We ran r2SCAN on an O atom (bonded to 1 In, 1 Ga and 1 Zn; 3.60 Å from the defect) at an O vacancy holding two H (charge 0; as two H on metals; the missing O was bonded to 2 In and 1 Ga; nearest metals Ga at 1.7 Å, In at 2.0 Å, In at 2.4 Å, Ga at 3.3 Å and Zn at 3.8 Å) in low-density non-crystalline InGaZnO4 (mass density 4.75 g/cm³) (remark: not checked against measurements; a learned potential made the glass; with the core hole its sign may differ) and found that its initial-state ΔBE(O 1s) vs. the O mean in the defect-free film is -0.10 eV and its initial-state ΔBE(O 1s) vs. the same atom without the defect is -0.33 eV.